Calculated properties

[rev-vdW-DF2] intermetallic Ta5Cu (space group Cmmm): formation energy = 0.12 eV/atom
[RPA@r2SCAN] CaMoN2 (calcium molybdenum nitride) (space group P63/mmc): formation energy = -0.93 eV/atom